Computed values

Formula	Case	Method	Remark	Interlayer binding energy per interface [meV/Å²]
a 5-layer stack of BN in Ab Ca Bc Ca Ab stacking	sites lettered from the bottom, anions in capitals	LDA	not checked against measurements; the LDA lacks long-range dispersion	10.29